Relaxed structures from a DFT study of interstitial C at the Σ5 (310)[001] symmetric tilt grain boundary in fcc Cu; one C atom per 0.20 nm² of boundary, pulled along its normal at 0 K with the lateral lattice held, 40-site bicrystal 3.6 Å across at its narrowest with boundaries 12 Å apart

They can include metastable forms, forms that only their symmetry keeps from distorting, and reference structures, such as a clean host or a free molecule. Many lattices were held, and may come from another functional. Learned potentials proposed many of the starting structures, and made any amorphous part.

A periodic cell (2 C and 40 Cu atoms), relaxed in r2SCAN with the lattice held, which leaves a compressive stress of 3.0 GPa along z:
42
Lattice="3.5824 0 0 0 5.6643 0 0 0 23.312" pbc="T T T"
Cu 0.902 1.032 0.007
Cu 2.694 4.863 0.202
Cu 0.902 3.176 1.187
Cu 2.693 1.497 1.637
Cu 0.902 5.45 2.146
Cu 2.693 3.762 2.782
Cu 0.902 2.019 3.326
Cu 2.693 0.341 3.873
Cu 0.902 4.307 4.408
Cu 2.693 2.59 5.009
Cu 0.902 0.888 5.557
Cu 2.693 4.858 6.099
Cu 0.902 3.158 6.646
Cu 2.693 1.43 7.255
Cu 0.901 5.404 7.789
Cu 2.693 3.738 8.334
Cu 0.901 1.988 8.851
Cu 2.692 0.293 9.556
Cu 0.901 4.244 10.024
Cu 2.692 2.551 10.445
C 2.693 0.95 11.57
Cu 2.693 4.634 11.664
Cu 0.902 0.803 11.856
Cu 2.693 2.49 12.843
Cu 0.902 4.17 13.293
Cu 2.693 0.217 13.802
Cu 0.902 1.904 14.438
Cu 2.693 3.648 14.982
Cu 0.902 5.325 15.529
Cu 2.693 1.359 16.064
Cu 0.902 3.076 16.665
Cu 2.693 4.779 17.213
Cu 0.902 0.809 17.755
Cu 2.693 2.508 18.302
Cu 0.901 4.237 18.911
Cu 2.693 0.262 19.445
Cu 0.902 1.928 19.99
Cu 2.693 3.678 20.507
Cu 0.901 5.373 21.211
Cu 2.693 1.422 21.68
Cu 0.901 3.116 22.101
C 0.903 4.717 23.226

A periodic cell (2 C and 40 Cu atoms), relaxed in r2SCAN with the lattice held, which leaves a tensile stress of 2.7 GPa along z:
42
Lattice="3.5824 0 0 0 5.6643 0 0 0 24.0113" pbc="T T T"
Cu 0.901 0.967 0.014
Cu 2.692 4.805 0.23
Cu 0.901 3.14 1.21
Cu 2.692 1.454 1.704
Cu 0.901 5.42 2.229
Cu 2.692 3.734 2.871
Cu 0.901 2.006 3.423
Cu 2.692 0.327 3.997
Cu 0.901 4.299 4.546
Cu 2.692 2.592 5.161
Cu 0.901 0.897 5.723
Cu 2.692 4.873 6.287
Cu 0.901 3.182 6.843
Cu 2.693 1.461 7.471
Cu 0.902 5.444 8.021
Cu 2.693 3.78 8.589
Cu 0.902 2.043 9.102
Cu 2.693 0.348 9.849
Cu 0.902 4.304 10.307
Cu 2.694 2.609 10.764
C 2.692 1.008 11.889
Cu 2.693 4.693 12.02
Cu 0.901 0.855 12.233
Cu 2.693 2.521 13.216
Cu 0.901 4.207 13.71
Cu 2.693 0.241 14.234
Cu 0.901 1.928 14.877
Cu 2.693 3.655 15.428
Cu 0.902 5.335 16.002
Cu 2.693 1.362 16.551
Cu 0.902 3.07 17.167
Cu 2.693 4.764 17.729
Cu 0.902 0.788 18.293
Cu 2.693 2.479 18.849
Cu 0.902 4.2 19.476
Cu 2.693 0.217 20.026
Cu 0.902 1.881 20.594
Cu 2.693 3.618 21.108
Cu 0.901 5.313 21.855
Cu 2.693 1.357 22.312
Cu 0.902 3.051 22.769
C 0.901 4.653 23.894

A periodic cell (2 C and 40 Cu atoms), relaxed in r2SCAN with the lattice held, which leaves a tensile stress of 7.4 GPa along z:
42
Lattice="3.5824 0 0 0 5.6643 0 0 0 24.7107" pbc="T T T"
Cu 0.905 0.92 0.021
Cu 2.696 4.762 0.227
Cu 0.905 3.121 1.233
Cu 2.696 1.427 1.768
Cu 0.905 5.404 2.313
Cu 2.697 3.718 2.958
Cu 0.905 2.004 3.516
Cu 2.697 0.323 4.119
Cu 0.906 4.3 4.681
Cu 2.697 2.601 5.311
Cu 0.906 0.913 5.888
Cu 2.697 4.895 6.472
Cu 0.906 3.212 7.039
Cu 2.697 1.499 7.682
Cu 0.906 5.487 8.25
Cu 2.697 3.825 8.842
Cu 0.906 2.097 9.351
Cu 2.697 0.403 10.141
Cu 0.905 4.362 10.587
Cu 2.697 2.668 11.08
C 2.695 1.065 12.208
Cu 2.696 4.75 12.376
Cu 0.904 0.91 12.582
Cu 2.695 2.551 13.588
Cu 0.904 4.244 14.123
Cu 2.695 0.268 14.667
Cu 0.904 1.954 15.313
Cu 2.695 3.668 15.871
Cu 0.904 5.348 16.474
Cu 2.695 1.371 17.036
Cu 0.904 3.07 17.666
Cu 2.695 4.757 18.243
Cu 0.904 0.776 18.828
Cu 2.695 2.459 19.394
Cu 0.904 4.172 20.037
Cu 2.696 0.183 20.605
Cu 0.905 1.846 21.198
Cu 2.696 3.574 21.706
Cu 0.905 5.268 22.497
Cu 2.696 1.309 22.942
Cu 0.905 3.003 23.435
C 0.905 4.605 24.563

A periodic cell (2 C and 40 Cu atoms), relaxed in r2SCAN with the lattice held, which leaves a tensile stress of 11.2 GPa along z:
42
Lattice="3.5824 0 0 0 5.6643 0 0 0 25.41" pbc="T T T"
Cu 0.904 0.885 0.048
Cu 2.695 4.722 0.153
Cu 0.905 3.132 1.257
Cu 2.696 1.424 1.843
Cu 0.905 5.409 2.421
Cu 2.697 3.722 3.059
Cu 0.906 2.021 3.615
Cu 2.697 0.338 4.252
Cu 0.906 4.313 4.828
Cu 2.697 2.621 5.468
Cu 0.907 0.939 6.059
Cu 2.698 4.924 6.664
Cu 0.907 3.244 7.241
Cu 2.698 1.538 7.896
Cu 0.907 5.529 8.48
Cu 2.699 3.867 9.097
Cu 0.908 2.144 9.602
Cu 2.699 0.447 10.434
Cu 0.908 4.409 10.867
Cu 2.699 2.717 11.393
C 2.698 1.105 12.513
Cu 2.699 4.787 12.75
Cu 0.907 0.949 12.867
Cu 2.699 2.543 13.962
Cu 0.907 4.25 14.545
Cu 2.698 0.265 15.121
Cu 0.906 1.951 15.761
Cu 2.697 3.653 16.317
Cu 0.906 5.335 16.953
Cu 2.697 1.36 17.529
Cu 0.905 3.051 18.169
Cu 2.696 4.733 18.759
Cu 0.905 0.748 19.365
Cu 2.696 2.428 19.942
Cu 0.904 4.133 20.597
Cu 2.696 0.143 21.181
Cu 0.904 1.804 21.798
Cu 2.696 3.526 22.304
Cu 0.904 5.224 23.136
Cu 2.695 1.261 23.569
Cu 0.905 2.953 24.096
C 0.904 4.567 25.215

A periodic cell (2 C and 40 Cu atoms), relaxed in r2SCAN with the lattice held, which leaves a tensile stress of 12.7 GPa along z:
42
Lattice="3.5824 0 0 0 5.6643 0 0 0 26.1094" pbc="T T T"
Cu 0.91 0.741 0.228
Cu 0.912 3.248 1.279
Cu 2.703 1.522 2.004
Cu 0.912 5.499 2.671
Cu 2.703 3.817 3.243
Cu 0.912 2.142 3.751
Cu 2.703 0.45 4.455
Cu 0.912 4.407 5.041
Cu 2.703 2.723 5.666
Cu 0.912 1.051 6.257
Cu 2.703 5.03 6.878
Cu 0.912 3.343 7.473
Cu 2.703 1.652 8.118
Cu 0.912 5.65 8.705
Cu 2.703 3.977 9.323
Cu 0.911 2.269 9.888
Cu 2.702 0.567 10.631
Cu 0.911 4.547 11.115
Cu 2.702 2.901 11.7
Cu 0.909 1.103 12.578
C 2.7 1.195 12.725
Cu 2.702 4.929 13.282
Cu 2.702 2.423 14.333
Cu 0.911 4.149 15.057
Cu 2.701 0.172 15.723
Cu 0.91 1.854 16.295
Cu 2.701 3.53 16.803
Cu 0.91 5.221 17.507
Cu 2.701 1.264 18.093
Cu 0.909 2.948 18.719
Cu 2.7 4.62 19.309
Cu 0.909 0.641 19.93
Cu 2.7 2.328 20.525
Cu 0.909 4.019 21.17
Cu 2.7 0.021 21.757
Cu 0.908 1.693 22.376
Cu 2.7 3.401 22.94
Cu 0.908 5.103 23.684
Cu 2.7 1.124 24.168
Cu 0.908 2.77 24.754
Cu 2.699 4.567 25.63
C 0.908 4.475 25.78

A periodic cell (2 C and 40 Cu atoms), relaxed in r2SCAN with the lattice held, which leaves a tensile stress of 14.8 GPa along z:
42
Lattice="3.5824 0 0 0 5.6643 0 0 0 26.8088" pbc="T T T"
Cu 0.912 0.671 0.314
Cu 0.912 3.301 1.291
Cu 2.702 1.577 2.112
Cu 0.911 5.555 2.804
Cu 2.702 3.872 3.364
Cu 0.911 2.205 3.873
Cu 2.702 0.509 4.603
Cu 0.911 4.465 5.196
Cu 2.702 2.783 5.828
Cu 0.91 1.111 6.43
Cu 2.701 5.088 7.063
Cu 0.91 3.401 7.668
Cu 2.702 1.712 8.317
Cu 0.91 0.047 8.917
Cu 2.701 4.033 9.55
Cu 0.91 2.328 10.124
Cu 2.701 0.632 10.883
Cu 0.91 4.599 11.332
Cu 2.701 2.96 11.995
Cu 0.909 1.142 12.829
C 2.7 1.227 13.007
Cu 2.701 5.002 13.717
Cu 2.703 2.371 14.695
Cu 0.911 4.094 15.517
Cu 2.702 0.116 16.209
Cu 0.911 1.798 16.769
Cu 2.702 3.466 17.277
Cu 0.911 5.161 18.008
Cu 2.702 1.205 18.601
Cu 0.911 2.888 19.232
Cu 2.702 4.56 19.835
Cu 0.911 0.583 20.467
Cu 2.703 2.27 21.073
Cu 0.911 3.958 21.721
Cu 2.703 5.623 22.321
Cu 0.911 1.638 22.955
Cu 2.702 3.344 23.528
Cu 0.911 5.04 24.288
Cu 2.702 1.073 24.737
Cu 0.911 2.712 25.401
Cu 2.701 4.532 26.235
C 0.91 4.446 26.412

A periodic cell (2 C and 40 Cu atoms), relaxed in r2SCAN with the lattice held, which leaves a tensile stress of 15.7 GPa along z:
42
Lattice="3.5824 0 0 0 5.6643 0 0 0 27.5081" pbc="T T T"
Cu 0.913 0.555 0.492
Cu 0.914 3.325 1.294
Cu 2.704 1.587 2.244
Cu 0.913 5.556 2.962
Cu 2.704 3.871 3.508
Cu 0.912 2.206 4.02
Cu 2.704 0.506 4.766
Cu 0.912 4.462 5.359
Cu 2.703 2.778 5.989
Cu 0.912 1.103 6.605
Cu 2.703 5.077 7.243
Cu 0.911 3.391 7.851
Cu 2.702 1.704 8.5
Cu 0.911 0.04 9.112
Cu 2.702 4.014 9.746
Cu 0.911 2.302 10.339
Cu 2.701 0.612 11.129
Cu 0.91 4.578 11.492
Cu 2.701 2.929 12.223
Cu 0.909 1.123 13.086
C 2.7 1.233 13.315
Cu 2.701 5.123 14.268
Cu 2.701 2.336 15.052
Cu 0.91 4.079 16.012
Cu 2.701 0.112 16.734
Cu 0.909 1.797 17.281
Cu 2.7 3.461 17.793
Cu 0.91 5.16 18.536
Cu 2.7 1.205 19.131
Cu 0.91 2.888 19.761
Cu 2.701 4.562 20.376
Cu 0.91 0.588 21.013
Cu 2.701 2.274 21.622
Cu 0.91 3.96 22.27
Cu 2.702 5.624 22.88
Cu 0.91 1.649 23.514
Cu 2.702 3.36 24.107
Cu 0.911 5.049 24.891
Cu 2.702 1.084 25.26
Cu 0.911 2.729 25.992
Cu 2.703 4.54 26.846
C 0.911 4.433 27.07

A periodic cell (2 C and 40 Cu atoms), relaxed in r2SCAN with the lattice held, which leaves a tensile stress of 12.4 GPa along z:
42
Lattice="3.5824 0 0 0 5.6643 0 0 0 27.8578" pbc="T T T"
Cu 0.915 0.731 0.095
Cu 0.916 3.025 1.225
Cu 2.707 1.259 1.899
Cu 0.916 5.217 2.502
Cu 2.707 3.514 3.126
Cu 0.916 1.816 3.638
Cu 2.707 0.107 4.313
Cu 0.916 4.063 4.892
Cu 2.707 2.354 5.52
Cu 0.916 0.66 6.123
Cu 2.707 4.617 6.737
Cu 0.916 2.924 7.324
Cu 2.707 1.234 7.944
Cu 0.916 5.177 8.537
Cu 2.707 3.425 9.199
Cu 0.916 1.738 9.856
Cu 2.707 0.064 10.251
Cu 0.915 3.968 10.848
Cu 2.703 2.32 12.013
Cu 0.907 2.061 14.029
C 2.698 2.034 14.056
Cu 2.701 0.392 15.203
Cu 2.702 2.874 15.95
Cu 0.913 4.584 16.787
Cu 2.704 0.528 17.598
Cu 0.913 2.214 17.994
Cu 2.704 3.845 18.537
Cu 0.913 5.523 19.292
Cu 2.704 1.565 19.88
Cu 0.913 3.218 20.467
Cu 2.704 4.866 21.07
Cu 0.913 0.866 21.695
Cu 2.705 2.536 22.29
Cu 0.914 4.202 22.93
Cu 2.705 0.187 23.516
Cu 0.914 1.837 24.13
Cu 2.705 3.535 24.699
Cu 0.914 5.202 25.437
Cu 2.705 1.2 25.92
Cu 0.914 2.837 26.474
Cu 2.705 4.578 27.414
C 0.914 4.433 27.637

A periodic cell (2 C and 40 Cu atoms), relaxed in r2SCAN with the lattice held, which leaves a tensile stress of 15.5 GPa along z:
42
Lattice="3.5824 0 0 0 5.6643 0 0 0 27.683" pbc="T T T"
Cu 0.916 0.48 0.578
Cu 0.916 3.337 1.311
Cu 2.708 1.57 2.291
Cu 0.916 5.535 3.021
Cu 2.707 3.849 3.551
Cu 0.916 2.186 4.072
Cu 2.707 0.484 4.812
Cu 0.916 4.44 5.404
Cu 2.707 2.757 6.03
Cu 0.916 1.083 6.646
Cu 2.707 5.057 7.285
Cu 0.915 3.372 7.889
Cu 2.706 1.686 8.538
Cu 0.915 0.023 9.146
Cu 2.706 3.995 9.778
Cu 0.915 2.279 10.375
Cu 2.706 0.59 11.179
Cu 0.915 4.562 11.508
Cu 2.707 2.906 12.234
Cu 0.915 1.148 13.148
C 2.707 1.261 13.397
Cu 2.707 5.22 14.444
Cu 2.708 2.323 15.171
Cu 0.914 4.103 16.151
Cu 2.706 0.137 16.884
Cu 0.914 1.823 17.408
Cu 2.706 3.486 17.93
Cu 0.914 5.187 18.675
Cu 2.705 1.232 19.266
Cu 0.914 2.914 19.89
Cu 2.705 4.588 20.508
Cu 0.914 0.614 21.145
Cu 2.705 2.299 21.749
Cu 0.914 3.985 22.397
Cu 2.705 5.648 23.007
Cu 0.913 1.674 23.638
Cu 2.705 3.388 24.231
Cu 0.914 5.077 25.032
Cu 2.705 1.106 25.37
Cu 0.914 2.76 26.097
Cu 2.705 4.534 26.995
C 0.914 4.421 27.236

A periodic cell (2 C and 40 Cu atoms), relaxed in PBEsol with the lattice held, which leaves a compressive stress of 2.5 GPa along z:
42
Lattice="3.5692 0 0 0 5.6434 0 0 0 23.2259" pbc="T T T"
Cu 0.902 1.026 -0.002
C 0.902 4.698 0
Cu 0.903 3.128 1.19
Cu 2.687 1.444 1.621
Cu 0.903 5.38 2.094
Cu 2.687 3.703 2.772
Cu 0.903 1.958 3.307
Cu 2.687 0.294 3.849
Cu 0.903 4.25 4.383
Cu 2.687 2.535 4.986
Cu 0.903 0.841 5.535
Cu 2.687 4.797 6.075
Cu 0.903 3.102 6.624
Cu 2.687 1.387 7.228
Cu 0.903 5.343 7.761
Cu 2.687 3.68 8.303
Cu 0.903 1.935 8.839
Cu 2.688 0.258 9.516
Cu 0.903 4.193 9.989
Cu 2.687 2.51 10.42
Cu 0.902 0.816 11.622
C 2.687 0.939 11.607
Cu 2.687 4.611 11.612
Cu 2.688 2.508 12.802
Cu 0.903 4.191 13.235
Cu 2.688 0.255 13.709
Cu 0.903 1.933 14.384
Cu 2.688 3.678 14.92
Cu 0.903 5.342 15.462
Cu 2.687 1.386 15.996
Cu 0.903 3.101 16.599
Cu 2.687 4.796 17.147
Cu 0.903 0.84 17.688
Cu 2.687 2.536 18.237
Cu 0.903 4.25 18.84
Cu 2.687 0.294 19.374
Cu 0.903 1.959 19.915
Cu 2.687 3.704 20.452
Cu 0.903 5.381 21.128
Cu 2.687 1.445 21.601
Cu 0.902 3.128 22.033
Cu 2.687 4.821 23.219

A periodic cell (2 C and 40 Cu atoms), relaxed in PBEsol with the lattice held, which leaves a tensile stress of 3.1 GPa along z:
42
Lattice="3.5692 0 0 0 5.6434 0 0 0 23.9227" pbc="T T T"
C 0.894 4.636 0.095
Cu 0.894 3.05 1.226
Cu 2.679 1.365 1.68
Cu 0.894 5.31 2.134
Cu 2.679 3.636 2.875
Cu 0.894 1.906 3.399
Cu 2.679 0.253 3.964
Cu 0.894 4.224 4.507
Cu 2.679 2.517 5.142
Cu 0.894 0.838 5.701
Cu 2.679 4.806 6.257
Cu 0.895 3.127 6.815
Cu 2.679 1.42 7.451
Cu 0.895 5.391 7.995
Cu 2.679 3.738 8.56
Cu 0.895 2.009 9.082
Cu 2.68 0.334 9.824
Cu 0.895 4.278 10.28
Cu 2.679 2.593 10.732
C 2.679 1.005 11.86
Cu 2.679 4.684 11.976
Cu 0.895 0.875 12.192
Cu 2.679 2.53 13.167
Cu 0.895 4.214 13.655
Cu 2.679 0.27 14.169
Cu 0.895 1.952 14.82
Cu 2.679 3.679 15.368
Cu 0.895 5.356 15.937
Cu 2.679 1.4 16.494
Cu 0.895 3.104 17.095
Cu 2.679 4.798 17.656
Cu 0.895 0.841 18.225
Cu 2.679 2.534 18.786
Cu 0.895 4.239 19.387
Cu 2.679 0.282 19.945
Cu 0.895 1.959 20.513
Cu 2.679 3.687 21.061
Cu 0.895 5.369 21.715
Cu 2.679 1.425 22.226
Cu 0.895 3.11 22.713
Cu 2.679 4.764 23.696
Cu 0.894 0.958 23.905

A periodic cell (2 C and 40 Cu atoms), relaxed in PBEsol with the lattice held, which leaves a tensile stress of 8.0 GPa along z:
42
Lattice="3.5692 0 0 0 5.6434 0 0 0 24.6194" pbc="T T T"
C 0.894 4.586 0.131
Cu 0.893 3.001 1.263
Cu 2.677 1.317 1.752
Cu 0.893 5.265 2.194
Cu 2.677 3.594 2.979
Cu 0.893 1.873 3.497
Cu 2.678 0.223 4.086
Cu 0.893 4.201 4.646
Cu 2.678 2.502 5.296
Cu 0.893 0.831 5.866
Cu 2.678 4.805 6.442
Cu 0.893 3.134 7.013
Cu 2.677 1.435 7.663
Cu 0.893 5.412 8.223
Cu 2.677 3.763 8.812
Cu 0.893 2.042 9.33
Cu 2.677 0.371 10.116
Cu 0.893 4.32 10.558
Cu 2.678 2.636 11.046
C 2.678 1.049 12.174
Cu 2.677 4.727 12.332
Cu 0.893 0.91 12.55
Cu 2.677 2.545 13.536
Cu 0.892 4.241 14.07
Cu 2.678 0.288 14.602
Cu 0.893 1.973 15.258
Cu 2.677 3.686 15.811
Cu 0.893 5.369 16.409
Cu 2.677 1.41 16.98
Cu 0.893 3.108 17.596
Cu 2.678 4.796 18.168
Cu 0.893 0.836 18.761
Cu 2.678 2.525 19.334
Cu 0.893 4.223 19.95
Cu 2.678 0.264 20.521
Cu 0.893 1.946 21.119
Cu 2.677 3.66 21.671
Cu 0.893 5.344 22.33
Cu 2.677 1.391 22.859
Cu 0.893 3.087 23.392
Cu 2.678 4.724 24.389
Cu 0.893 0.909 24.599

A periodic cell (2 C and 40 Cu atoms), relaxed in PBEsol with the lattice held, which leaves a tensile stress of 11.6 GPa along z:
42
Lattice="3.5692 0 0 0 5.6434 0 0 0 25.3162" pbc="T T T"
C 0.892 4.554 0.159
Cu 0.892 2.97 1.294
Cu 2.677 1.292 1.811
Cu 0.892 5.245 2.24
Cu 2.677 3.581 3.061
Cu 0.892 1.866 3.58
Cu 2.677 0.221 4.189
Cu 0.892 4.204 4.764
Cu 2.677 2.514 5.421
Cu 0.892 0.848 6.004
Cu 2.676 4.829 6.601
Cu 0.892 3.165 7.176
Cu 2.676 1.473 7.834
Cu 0.892 5.458 8.42
Cu 2.676 3.815 9.028
Cu 0.892 2.1 9.526
Cu 2.676 0.43 10.385
Cu 0.892 4.367 10.79
Cu 2.676 2.701 11.321
C 2.676 1.098 12.379
Cu 2.676 4.786 12.669
Cu 0.892 0.863 13.171
Cu 2.676 2.525 13.865
Cu 0.892 4.211 14.501
Cu 2.676 0.258 15.096
Cu 0.891 1.949 15.702
Cu 2.676 3.641 16.265
Cu 0.891 5.337 16.903
Cu 2.676 1.388 17.488
Cu 0.891 3.079 18.109
Cu 2.676 4.766 18.69
Cu 0.891 0.809 19.306
Cu 2.676 2.497 19.891
Cu 0.892 4.194 20.517
Cu 2.676 0.238 21.1
Cu 0.892 1.927 21.728
Cu 2.676 3.633 22.282
Cu 0.892 5.324 22.938
Cu 2.677 1.365 23.493
Cu 0.892 3.081 24.067
Cu 2.677 4.691 25.121
Cu 0.892 0.878 25.279

A periodic cell (2 C and 40 Cu atoms), relaxed in PBEsol with the lattice held, which leaves a tensile stress of 14.3 GPa along z:
42
Lattice="3.5692 0 0 0 5.6434 0 0 0 26.013" pbc="T T T"
C 0.896 4.498 0.294
Cu 2.68 4.599 0.439
Cu 0.895 2.847 1.369
Cu 2.68 1.211 1.926
Cu 0.895 5.188 2.389
Cu 2.68 3.515 3.165
Cu 0.895 1.814 3.733
Cu 2.68 0.166 4.343
Cu 0.895 4.155 4.934
Cu 2.68 2.481 5.586
Cu 0.895 0.812 6.189
Cu 2.679 4.797 6.801
Cu 0.895 3.139 7.385
Cu 2.68 1.455 8.039
Cu 0.895 5.442 8.646
Cu 2.68 3.802 9.273
Cu 0.895 2.086 9.766
Cu 2.679 0.432 10.681
Cu 0.895 4.359 11.038
Cu 2.679 2.708 11.619
C 2.679 1.121 12.7
Cu 2.68 4.808 12.991
Cu 0.895 0.88 13.531
Cu 2.679 2.546 14.211
Cu 0.895 4.242 14.889
Cu 2.679 0.291 15.494
Cu 0.895 1.983 16.096
Cu 2.68 3.675 16.675
Cu 0.895 5.374 17.328
Cu 2.68 1.428 17.92
Cu 0.895 3.117 18.554
Cu 2.68 4.809 19.146
Cu 0.895 0.857 19.775
Cu 2.68 2.541 20.37
Cu 0.895 4.235 21.001
Cu 2.68 0.299 21.59
Cu 0.896 1.999 22.283
Cu 2.68 3.682 22.8
Cu 0.895 5.374 23.395
Cu 2.68 1.428 24.041
Cu 0.895 3.184 24.768
Cu 0.895 0.785 25.835

A periodic cell (2 C and 40 Cu atoms), relaxed in PBEsol with the lattice held, which leaves a tensile stress of 16.6 GPa along z:
42
Lattice="3.5692 0 0 0 5.6434 0 0 0 26.7098" pbc="T T T"
C 0.895 4.473 0.383
Cu 2.68 4.571 0.579
Cu 0.896 2.79 1.431
Cu 2.68 1.172 2.07
Cu 0.895 5.138 2.501
Cu 2.68 3.471 3.29
Cu 0.895 1.775 3.87
Cu 2.68 0.122 4.497
Cu 0.896 4.115 5.102
Cu 2.68 2.446 5.755
Cu 0.896 0.778 6.372
Cu 2.68 4.763 6.997
Cu 0.896 3.106 7.595
Cu 2.68 1.43 8.248
Cu 0.896 5.415 8.87
Cu 2.68 3.773 9.521
Cu 0.895 2.055 10.012
Cu 2.68 0.42 10.992
Cu 0.895 4.333 11.279
Cu 2.68 2.699 11.931
C 2.68 1.134 13.051
Cu 2.68 4.817 13.319
Cu 0.895 0.886 13.907
Cu 2.679 2.558 14.572
Cu 0.895 4.259 15.295
Cu 2.679 0.31 15.907
Cu 0.895 2.003 16.509
Cu 2.68 3.694 17.106
Cu 0.895 5.397 17.769
Cu 2.68 1.453 18.375
Cu 0.895 3.141 19.019
Cu 2.68 4.836 19.622
Cu 0.896 0.884 20.263
Cu 2.681 2.571 20.873
Cu 0.895 4.264 21.513
Cu 2.68 0.333 22.11
Cu 0.895 2.037 22.825
Cu 2.679 3.716 23.352
Cu 0.895 5.41 23.93
Cu 2.68 1.474 24.615
Cu 0.895 3.239 25.469
Cu 0.896 0.715 26.439

A periodic cell (2 C and 40 Cu atoms), relaxed in PBEsol with the lattice held, which leaves a tensile stress of 12.2 GPa along z:
42
Lattice="3.5692 0 0 0 5.6434 0 0 0 27.4065" pbc="T T T"
Cu 0.892 3.432 1.926
Cu 2.677 1.824 2.964
Cu 0.892 0.088 3.558
Cu 2.677 4.063 3.967
Cu 0.892 2.387 4.608
Cu 2.677 0.65 5.264
Cu 0.892 4.582 5.853
Cu 2.677 2.899 6.464
Cu 0.892 1.213 7.054
Cu 2.677 5.164 7.656
Cu 0.893 3.476 8.247
Cu 2.677 1.76 8.881
Cu 0.893 0.08 9.48
Cu 2.677 4.054 10.086
Cu 0.892 2.331 10.583
Cu 2.677 0.608 11.427
Cu 0.892 4.548 11.86
Cu 2.677 2.844 12.38
C 2.677 1.203 13.415
Cu 2.677 4.881 13.748
Cu 0.892 0.919 14.208
Cu 2.677 2.551 14.935
Cu 0.892 4.211 15.569
Cu 2.677 0.228 16.182
Cu 0.892 1.895 16.774
Cu 2.677 3.564 17.338
Cu 0.892 5.234 17.985
Cu 2.677 1.263 18.572
Cu 0.892 2.924 19.188
Cu 2.677 4.59 19.769
Cu 0.892 0.616 20.404
Cu 2.677 2.271 20.999
Cu 0.892 3.922 21.583
Cu 2.677 5.627 22.161
Cu 0.892 1.669 22.906
Cu 2.677 3.3 23.46
Cu 0.892 4.983 23.839
Cu 2.676 0.963 24.656
Cu 0.892 2.721 25.466
Cu 0.892 5.236 26.205
C 0.892 3.597 27.316
Cu 2.677 3.569 27.345

A periodic cell (2 C and 40 Cu atoms), relaxed in PBEsol with the lattice held, which leaves a tensile stress of 17.3 GPa along z:
42
Lattice="3.5692 0 0 0 5.6434 0 0 0 27.0581" pbc="T T T"
C 0.894 4.473 0.436
Cu 2.679 4.586 0.668
Cu 0.894 2.79 1.494
Cu 2.679 1.177 2.201
Cu 0.893 5.135 2.583
Cu 2.679 3.474 3.38
Cu 0.894 1.78 3.974
Cu 2.679 0.118 4.606
Cu 0.895 4.112 5.213
Cu 2.679 2.446 5.869
Cu 0.894 0.777 6.489
Cu 2.679 4.759 7.12
Cu 0.894 3.103 7.724
Cu 2.679 1.426 8.374
Cu 0.894 5.411 9.003
Cu 2.679 3.767 9.662
Cu 0.894 2.047 10.152
Cu 2.678 0.417 11.157
Cu 0.894 4.326 11.417
Cu 2.679 2.698 12.096
C 2.679 1.14 13.231
Cu 2.68 4.822 13.491
Cu 0.895 0.889 14.091
Cu 2.68 2.562 14.756
Cu 0.896 4.263 15.493
Cu 2.681 0.315 16.109
Cu 0.896 2.007 16.712
Cu 2.68 3.699 17.313
Cu 0.896 5.402 17.981
Cu 2.68 1.458 18.592
Cu 0.895 3.147 19.239
Cu 2.68 4.842 19.846
Cu 0.896 0.888 20.491
Cu 2.68 2.576 21.107
Cu 0.896 4.27 21.749
Cu 2.68 0.337 22.351
Cu 0.896 2.041 23.065
Cu 2.68 3.72 23.598
Cu 0.895 5.416 24.178
Cu 2.68 1.491 24.875
Cu 0.895 3.265 25.841
Cu 0.895 0.65 26.677

A periodic cell (2 C and 40 Cu atoms), relaxed in RPBE with the lattice held, which leaves a compressive stress of 1.9 GPa along z:
42
Lattice="3.6793 0 0 0 5.8176 0 0 0 23.9425" pbc="T T T"
Cu 0.926 1.04 0.003
C 0.926 4.837 0.008
Cu 2.766 4.958 -0.001
Cu 0.927 3.224 1.225
Cu 2.766 1.491 1.68
Cu 0.927 5.54 2.161
Cu 2.767 3.809 2.869
Cu 0.927 2.014 3.408
Cu 2.767 0.298 3.972
Cu 0.927 4.378 4.522
Cu 2.767 2.608 5.146
Cu 0.927 0.863 5.709
Cu 2.767 4.939 6.268
Cu 0.927 3.194 6.832
Cu 2.767 1.425 7.455
Cu 0.927 5.504 8.004
Cu 2.767 3.787 8.569
Cu 0.927 1.992 9.111
Cu 2.767 0.262 9.812
Cu 0.927 4.311 10.297
Cu 2.767 2.579 10.754
Cu 0.927 0.85 11.951
C 2.766 0.971 11.984
Cu 2.766 4.768 11.973
Cu 2.766 2.585 13.197
Cu 0.927 4.319 13.651
Cu 2.767 0.27 14.129
Cu 0.926 2 14.841
Cu 2.766 3.796 15.379
Cu 0.926 5.511 15.944
Cu 2.766 1.431 16.492
Cu 0.926 3.201 17.117
Cu 2.766 4.945 17.68
Cu 0.926 0.869 18.24
Cu 2.766 2.613 18.803
Cu 0.926 4.383 19.427
Cu 2.766 0.303 19.976
Cu 0.926 2.019 20.541
Cu 2.766 3.814 21.081
Cu 0.927 5.544 21.786
Cu 2.766 1.495 22.269
Cu 0.926 3.228 22.725

A periodic cell (2 C and 40 Cu atoms), relaxed in RPBE with the lattice held, which leaves a tensile stress of 2.4 GPa along z:
42
Lattice="3.6793 0 0 0 5.8176 0 0 0 24.6608" pbc="T T T"
Cu 0.925 0.982 0.001
C 0.925 4.779 0.01
Cu 0.925 3.18 1.252
Cu 2.764 1.442 1.75
Cu 0.925 5.501 2.229
Cu 2.764 3.771 2.966
Cu 0.924 1.99 3.505
Cu 2.764 0.274 4.096
Cu 0.924 4.361 4.66
Cu 2.764 2.6 5.302
Cu 0.924 0.864 5.877
Cu 2.764 4.945 6.458
Cu 0.924 3.209 7.034
Cu 2.764 1.448 7.676
Cu 0.924 5.535 8.239
Cu 2.764 3.818 8.83
Cu 0.924 2.037 9.371
Cu 2.764 0.307 10.105
Cu 0.924 4.367 10.586
Cu 2.764 2.629 11.084
Cu 0.925 0.905 12.331
C 2.765 1.032 12.33
Cu 2.764 4.828 12.334
Cu 2.764 2.626 13.581
Cu 0.925 4.366 14.081
Cu 2.765 0.307 14.563
Cu 0.925 2.037 15.295
Cu 2.764 3.817 15.835
Cu 0.925 5.536 16.427
Cu 2.764 1.449 16.991
Cu 0.925 3.21 17.632
Cu 2.764 4.947 18.207
Cu 0.925 0.866 18.789
Cu 2.764 2.603 19.365
Cu 0.925 4.363 20.005
Cu 2.764 0.277 20.569
Cu 0.925 1.995 21.161
Cu 2.764 3.776 21.702
Cu 0.925 5.506 22.432
Cu 2.764 1.446 22.916
Cu 0.925 3.185 23.416
Cu 2.764 4.905 24.654
